Simulation summary

formula	space group	method	heat of formation [eV/atom]
zirconium indium silicide (Zr5InSi3)	P6_3/mcm	r2SCAN	-0.6
Sc-Zr-Pd-Au compound ScZrPdAu	F-43m	r2SCAN	-0.7